Computed values

Task: estimate the HSE06 result for cubic NbFe4Co in F-43m, No. 216.
Answer: calculated band gap 0.0 eV

Q: What does HSE06 give for Cs2NaTlF6 in Fm-3m?
A: The calculated band gap is 5.7 eV.

Task: estimate the HSE06 result for monoclinic C2H6O6P2Pu in P21/c, No. 14.
Answer: calculated band gap 3.2 eV

Task: estimate the r2SCAN result for monoclinic Y2Ga5 in C2/m, No. 12.
Answer: calculated band gap 0.0 eV

Task: estimate the HSE06 result for monoclinic Tl2PaNp2Se6 in C2/m, No. 12.
Answer: calculated band gap 1.9 eV

Task: estimate the HSE06 result for orthorhombic YVNi2Sn2 in Pmn21, No. 31.
Answer: calculated band gap 0.5 eV

Task: estimate the HSE06 result for monoclinic NaNdFeWO6 in P21, No. 4 (remark: 4f levels left out).
Answer: calculated band gap 2.4 eV

Task: estimate the r2SCAN result for Ba5Sr2 in R-3m.
Answer: calculated band gap 0.0 eV